Simulation summary

We ran PBEsol on the band of the rock of CH3 bonded to N (the 2nd highest in wavenumber of 3 such; 3 modes per cell) at the reacting site after the step O-H* + Hf(NMe2)4 → O-Hf(NMe2)3* + HNMe2 on hydroxylated MgO(111), with 13.1 bridging OH per nm² (cell area 0.9 nm²) (remark: not checked against measurements; the product may have lower forms; rough, from few k-points) and found that its infrared band strength per cell, summed over the two in-plane axes is 26 km/mol.
When the band of the rock of CH3 bonded to Al (mixed with the Al-C stretch of CH3 bonded to Al; the 3rd highest in wavenumber of 4 such; one mode per cell) at the reacting site before the step AlMe2* → AlMe* + Me* (earlier: AlMe3 monomer dissociates at its bond to Me) on bare amorphous InGaZnO4 (cell area 1.2 nm²) is calculated with PBEsol (remark: not checked against measurements; one small patch, and a learned potential made the glass), the surface-normal component of the infrared intensity per cell is 1.2 km/mol.
When the band of the antisymmetric Si-N stretch of NH bonded to two Si (one mode per cell) at the reacting site before the step N-H* + Hf(NEtMe)4 → N-Hf(NEtMe)3* + HNEtMe on β-Si3N4(0001) with 6.0 NH2 and 6.0 NH per nm² (1.5 nm² cell) is calculated with rev-vdW-DF2 (remark: not checked against measurements; less sure, as it couples to atoms that were held), the surface-normal component of the infrared intensity per cell is 3.2 km/mol.
When the band of the rock of CH3 bonded to Si (mixed with the rock of CH3 bonded to Mo and Si; the lower in wavenumber of 2 such; one mode per cell) at the reacting site before the step Cl* + SiMe3* → SiMe3Cl (earlier: SiMe3Cl dissociates at its bond to Cl) on clean Mo(110) surface (cell area 1.1 nm²) is calculated with r2SCAN+rVV10 (remark: not checked against measurements), the surface-normal component of the infrared intensity per cell is 1.7 km/mol.
When the band of the bend of IrH bonded to 9 Ir (the higher in wavenumber of 2 such; one mode per cell) at the reacting site before the step Et* + H* → C2H6 (earlier: C2H6 dissociates at a bond to H) on clean Ir(111) surface (cell area 1.0 nm²) is calculated with rev-vdW-DF2 (remark: not checked against measurements), the surface-normal component of the infrared intensity per cell is 0.0 km/mol.
We ran rev-vdW-DF2 on the band of the bend of NH bonded to C and two Cu (the highest in wavenumber of 4 such; one mode per cell) at the reacting site after the step aniline → NHPh* + H* (aniline dissociates at a bond to H) on clean Cu(111) surface (cell area 0.9 nm²) (remark: not checked against measurements; the product may have lower forms) and found that its surface-normal component of the infrared intensity per cell is 7.9 km/mol.
We ran rev-vdW-DF2 on the band of the O-H stretch of weakly hydrogen-bonded OH bonded to Si (one mode per cell) at the reacting site after the step O-H* + Si(nPr)(OMe)3 → O-Si(OMe)3* + C3H8 on OH-terminated α-cristobalite SiO2(101) with 4.9 single Si-OH groups per nm² (cell area 1.6 nm²) (remark: not checked against measurements; the product may have lower forms) and found that its surface-normal component of the infrared intensity per cell is 7.8 km/mol.
When the band of the C-H stretch of CH2 bonded to three Ru (the higher in wavenumber of 2 such; one mode per cell) at the reacting site after the step Me* → CH2* + H* (earlier: Me is adsorbed alone) on bare Ru(0001) (1.0 nm² cell) is calculated with rev-vdW-DF2 (remark: not checked against measurements; the product may have lower forms), the surface-normal component of the infrared intensity per cell is 0.9 km/mol.
We ran r2SCAN+rVV10 on the band of the torsion of SiH2 bonded to Si (mixed with the rock of SiH2 bonded to Ge and Si; Ge-Si stretch of SiH2 bonded to Ge and Si; the higher in wavenumber of 2 such; one mode per cell) at the reacting site after the step Si2H6(g) → Si2H5* + H* (at the two atoms of one dimer (bare Si and bare Ge)) on silicon (001) (clean, 2x1 reconstruction) (cell area 2.4 nm²) (remark: not checked against measurements; the product may have lower forms) and found that its surface-normal component of the infrared intensity per cell is 1.3 km/mol.
When the band of the rock of CH3 bonded to Si and W (mixed with the rock of CH3 bonded to Si; the higher in wavenumber of 2 such; one mode per cell) at the reacting site after the step SiMe3(NMe2) → SiMe3* + NMe2* on clean W(110) surface (cell area 1.1 nm²) is calculated with PBEsol (remark: not checked against measurements; the product may have lower forms), the surface-normal component of the infrared intensity per cell is 20 km/mol.
We ran r2SCAN+rVV10 on the band of the Si-O stretch of OH bonded to Si (mixed with the bend of OH bonded to Si; motion of the slab's own bonds; the lower in wavenumber of 2 such; 3 modes per cell) at the reacting site before the step O-H* + HfCl4 → O-HfCl3* + HCl on Si0.5Ge0.5(100), with OH on each dimer's Si and H on its Ge, on alternate sides of the row (cell area 1.2 nm²) (remark: not checked against measurements; one random arrangement of the alloy) and found that its surface-normal component of the infrared intensity per cell is 240 km/mol.
When the band of the skeletal bend at C bonded to three C and Ru (2 modes per cell) at the reacting site after the step O-H* + Ru(EtCp)(dmpd) → O-Ru(EtCp)* + Hdmpd (dmpd = 2,4-dimethylpentadienyl) on hydroxylated m-HfO2(-111) surface (OH coverage: 2.3 nm⁻² terminal, 2.3 nm⁻² bridging) (cell area 1.3 nm²) is calculated with rev-vdW-DF2 (remark: not checked against measurements; the product may have lower forms), the surface-normal component of the infrared intensity per cell is 1.7 km/mol.
When the band of the C-H stretch of CH bonded to two C and two Co (one mode per cell) at the reacting site after the step aniline → NHPh* + H* (aniline dissociates at a bond to H) on clean Co(0001) surface (cell area 0.8 nm²) is calculated with rev-vdW-DF2 (remark: not checked against measurements; the product may have lower forms), the surface-normal component of the infrared intensity per cell is 0.1 km/mol.
When the band of the N-H stretch of hydrogen-bonded NH2 bonded to Ga (one mode per cell) at the reacting site after the step N-H* + HfCl4 → N-HfCl3* + HCl on GaN(10-10) with 1 ML NH2 atop surface Ga and 1 ML H atop surface N (one per site) (cell area 1.0 nm²) is calculated with PBEsol (remark: not checked against measurements; the product may have lower forms), the surface-normal component of the infrared intensity per cell is 1.0 km/mol.
We ran rev-vdW-DF2 on the band of the twist of BH2 bonded to two Ge (mixed with the wag of H bonded to B and Ge; one mode per cell) at the reacting site after the step B2H6(g) → BH3* + BH3(g) (at the two atoms of one dimer (bare Ge and bare Ge)) on otherwise H-passivated Ge(001)-(2×1) surface (cell area 2.6 nm²) (remark: not checked against measurements; the product may have lower forms) and found that its surface-normal component of the infrared intensity per cell is 0.0 km/mol.
We ran PBEsol on the band of the antisymmetric C-H stretch of CH3 bonded to N (the lower in wavenumber of 2 such; 6 modes per cell) at the reacting site after the step C-H* + Hf(NMe2)4 → C-Hf(NMe2)3* + HNMe2 on diamond(111), with one H on each top C atom (0.9 nm² cell) (remark: not checked against measurements; the product may have lower forms) and found that its surface-normal component of the infrared intensity per cell is 100 km/mol.
We ran r2SCAN+rVV10 on the band of the rock of SH2 bonded to Zn (mixed with the wag of SH2 bonded to Zn; 2 modes per cell) at the reacting site after the step S-H* + SiMe3(NMe2) → S-SiMe3* + HNMe2 on cubic (zinc-blende) ZnS(110) with H2S adsorbed two-thirds molecularly and one-third dissociatively as SH and H, at one molecule per surface Zn site (cell area 1.2 nm²) (remark: not checked against measurements; the product may have lower forms) and found that its surface-normal component of the infrared intensity per cell is 0.4 km/mol.
We ran r2SCAN+rVV10 on the band of the Mo-O stretch of O bonded to Mo and Ti (mixed with the symmetric Mo-O stretch of O bonded to Mo and two Ti; one mode per cell) at the reacting site after the step MoO2Cl2 → MoO2Cl* + Cl* on bare rutile TiO2(110) (1.1 nm² cell) (remark: not checked against measurements; the product may have lower forms) and found that its surface-normal component of the infrared intensity per cell is 64 km/mol.
When the band of the bend of AsH bonded to three Ga (12 modes per cell) on GaAs(110) with 1 ML OH atop surface Ga and 1 ML H atop surface As (one per site) (cell area 1.4 nm²) is calculated with rev-vdW-DF2 (remark: not checked against measurements), the surface-normal component of the infrared intensity per cell is 1.8 km/mol.
When the band of the rock of CH3 bonded to Si (mixed with the antisymmetric Si-C stretch of CH3 bonded to Si; the 3rd highest in wavenumber of 3 such; 2 modes per cell) at the reacting site after the step SiMe3(NMe2) → SiMe3* + NMe2* on InAs(110) (bare) (cell area 1.6 nm²) is calculated with PBEsol (remark: not checked against measurements; the product may have lower forms), the surface-normal component of the infrared intensity per cell is 0.1 km/mol.
When the band of the antisymmetric deformation of CH3 bonded to Si (6 modes per cell) at the reacting site after the step SiMe3Cl → SiMe3* + Cl* on TiN(100) (bare) (cell area 1.2 nm²) is calculated with PBEsol (remark: not checked against measurements; the product may have lower forms), the surface-normal component of the infrared intensity per cell is 5.4 km/mol.
We ran rev-vdW-DF2 on the band of the antisymmetric Hf-O stretch of O bonded to Hf and three La (mixed with the antisymmetric La-O stretch of O bonded to Hf and three La; one mode per cell) at the reacting site after the step O-H* + O-HfCl3* → (O)2HfCl2* + HCl (earlier: HfCl4 binds at O-H and loses Cl as HCl) on hydroxyl-covered (0001) facet of hexagonal-phase La2O3 (10.0 OH/nm²) (cell area 1.2 nm²) (remark: not checked against measurements; one of several forms of this termination; the product may have lower forms; less sure, as it couples to atoms that were held) and found that its surface-normal component of the infrared intensity per cell is 0.0 km/mol.
We ran PBEsol on the band of the C-H stretch of CH2 bonded to C and two Rh (mixed with the C-H stretch of CH3 bonded to C; the higher in wavenumber of 2 such; one mode per cell) at the reacting site before the step Et* + H* → C2H6 (earlier: C2H6 dissociates at a bond to H) on clean Rh(111) surface (cell area 1.0 nm²) (remark: not checked against measurements) and found that its surface-normal component of the infrared intensity per cell is 2.4 km/mol.